Computed values

ωB97M-V//ωB97X-D3(BJ) gives the gas-phase dissociation CuCl(py)⁺ → CuCl⁺ + pyridine (py: pyridine) (remark: not checked against measurements; the double hybrid and the other functionals disagree) a dissociation energy at 0 K of 3.43 eV.